Hg2CdSeTe2 (space group Cm, No. 8) by r2SCAN => ρ_calc 7.042 g/cc, mean NN distance 2.727 Å, length of lattice vector a 15.10 Å, b-axis lattice constant 4.562 Å, cell parameter along the c axis 6.411 Å, lattice angle β of the conventional cell 115.1 deg
Cu2Zn3 (space group P-3m1, No. 164) by PET-OMAD-S (machine-learned potential) => compression modulus 101 GPa
Mg3NbSbO8 (space group R3m) by PBEsol => compression modulus 115 GPa
InSc3N2As2 (space group P3m1, No. 156) by HSE06 (remark: doubtful) => computed band gap 0.2 eV